Simulation summary

Calculations on perovskite CaTiO3:Ba,Zr (4 Ba_Ca + 4 Zr_Ti per 8 f.u.) (SG P1, 1 SQS cell, unstressed, pc axes a ≤ b ≤ c) with PBEsol on r2SCAN+rVV10 geometries (remark: not checked against measurements) yield an average BEC of Ti along a of 6.14 e, a site-averaged b-axis Born effective charge of titanium of 5.89 e, a mean Ti Born charge Z* parallel to the c axis of 5.15 e, an average BEC of Zr along a of 6.14 e, a site-averaged b-axis Born effective charge of zirconium of 6.13 e and a mean Zr Born charge Z* parallel to the c axis of 5.82 e.
Calculations on a (100) superlattice of anatase TiO2 and SiO2 (2 and 2 cation planes in turn, stress-free, space group P2/m, the ideal anatase cell's axes) with PBEsol on r2SCAN+rVV10 geometries (remark: not checked against measurements) yield an average BEC of Ti along a of 4.30 e, a site-averaged b-axis Born effective charge of titanium of 6.40 e, a mean Ti Born charge Z* parallel to the c axis of 4.97 e, an average BEC of Si along a of 4.43 e, a site-averaged b-axis Born effective charge of silicon of 4.00 e and a mean Si Born charge Z* parallel to the c axis of 3.90 e.
Calculations on perovskite CaTiO3 with 1 La for Ca and 1 Sc for Ti in 8 formula units (one quasi-random cell, stress-free, space group P1, pseudocubic axes a ≤ b ≤ c) with PBEsol on r2SCAN+rVV10 geometries (remark: not checked against measurements) yield an average BEC of Ti along a of 6.67 e, a site-averaged b-axis Born effective charge of titanium of 6.58 e, a mean Ti Born charge Z* parallel to the c axis of 6.53 e, an average BEC of Sc along a of 4.82 e, a site-averaged b-axis Born effective charge of scandium of 4.83 e and a mean Sc Born charge Z* parallel to the c axis of 4.93 e.
Calculations on perovskite BaTiO3 with 1 Mg for Ti and 2 La for Ba in 8 formula units (lowest arrangement found, stress-free, space group Cm, pseudocubic axes a ≤ b ≤ c) with PBEsol on r2SCAN+rVV10 geometries (remark: not checked against measurements) yield an average BEC of Ti along a of 6.46 e, a site-averaged b-axis Born effective charge of titanium of 6.05 e, a mean Ti Born charge Z* parallel to the c axis of 6.05 e, an average BEC of Mg along a of 2.61 e, a site-averaged b-axis Born effective charge of magnesium of 2.66 e and a mean Mg Born charge Z* parallel to the c axis of 2.66 e.
With PBEsol on r2SCAN+rVV10 geometries, we obtain for oxygen-deficient Sr-doped rutile TiO2 (1 Ti-site Sr and 1 O vacancy in 12 f.u.) (most stable of the configurations tested, unstressed P1 structure, axes as in ideal rutile with a ≤ b) (remark: not checked against measurements; the rutile cell is probably only metastable; the rutile cell is partly reconstructed; the rutile cell can't hold a distortion that may lower it) an average BEC of Ti along a of 5.41 e, a site-averaged b-axis Born effective charge of titanium of 5.65 e, a mean Ti Born charge Z* parallel to the c axis of 6.00 e, an average BEC of Sr along a of 2.81 e, a site-averaged b-axis Born effective charge of strontium of 2.73 e and a mean Sr Born charge Z* parallel to the c axis of 3.11 e.
With PBEsol on r2SCAN+rVV10 geometries, we obtain for Y-doped anatase TiO2 with 2 Y substituting for Ti and 1 oxygen vacancy per 24 formula units (minimum-energy configuration among those sampled, fully optimized, Pm symmetry, axes as in undistorted anatase, ordered a ≤ b) (remark: not checked against measurements) an average BEC of Ti along a of 6.10 e, a site-averaged b-axis Born effective charge of titanium of 6.33 e, a mean Ti Born charge Z* parallel to the c axis of 5.51 e, an average BEC of Y along a of 3.47 e, a site-averaged b-axis Born effective charge of yttrium of 4.53 e and a mean Y Born charge Z* parallel to the c axis of 4.26 e.
Calculations on perovskite-type CaTiO3 with 2 In on the Ti sublattice and 1 vacancy on the O sublattice per 8 formula units (lowest-energy configuration found, zero stress, space group P1, pseudocubic axes with a ≤ b ≤ c) with PBEsol on r2SCAN+rVV10 geometries (remark: not checked against measurements) yield an average BEC of Ti along a of 6.18 e, a site-averaged b-axis Born effective charge of titanium of 5.78 e, a mean Ti Born charge Z* parallel to the c axis of 5.80 e, an average BEC of O along a of -2.78 e, a site-averaged b-axis Born effective charge of oxygen of -2.66 e and a mean O Born charge Z* parallel to the c axis of -2.71 e.